With r2SCAN+rVV10//rev-vdW-DF2, we obtain for Ta(CH$_3$O)$_5$(NH$_2$)* + H* → Ta(CH$_3$O)$_4$(NH$_2$)* + CH$_3$OH* on the N-terminated ε-TaN(10$\bar{1}$1) surface (remark: this method puts whole depositions too far uphill; a bond is so stretched that an adsorbate may be little more than its pieces) a Δ$_r$E for separately adsorbed species of -0.18 eV. With ωB97X-D3(BJ), we obtain for the reactant complex of the gas-phase abstraction Sb(N(CH$_3$)$_2$)3 + OH → Sb(CH$_3$NCH$_2$)(N(CH$_3$)$_2$)2 + H$_2$O (2S+1 = 2) a carbon–hydrogen distance for the bond that the reaction cleaves of 1.10 angstrom, a Mayer bond order of the C–H bond broken in the reaction of 0.95, an O–H separation for the bond created by the reaction of 2.52 angstrom and a Mayer bond order (MBO) of the O–H bond created during the reaction of 0.00. Calculations on W substituting for Cu at the Σ5 (310)[001] symmetric tilt grain boundary in θ-CuAl2 (1.1 solute atoms per nm²) with LAK + Landauer transport (remark: the same calculation in r2SCAN missed its lab check on pure metals' clean boundaries; may include another fault beside the boundary; may not be converged) yield a RA_doped − RA_clean of 0.386 fΩ m², a specific resistance of 0.910 fΩ m², a mean electron reflectance of 45.3 % and a Landauer conductance divided by cross-sectional area of 0.4974 ×10¹⁵ S/m². Calculations on the band of the Ga-N stretch of NH2 bonded to Ga and Hf (mixed with the Ga-N stretch of NH bonded to Ga and Hf; Hf-N stretch of NH bonded to Ga and Hf; one mode per cell) at the reacting site after the step N-H* + HfCl4 → N-HfCl3* + HCl on (10$\bar{1}$0) surface of GaN with one NH$_2$ group bonded to each outermost gallium and one hydrogen atom to each outermost nitrogen (in-plane cell area of 1.0 nm²) with r2SCAN+rVV10 (remark: not checked against measurements; the product may have lower forms) yield an infrared intensity per cell for polarization perpendicular to the surface of 14 km/mol.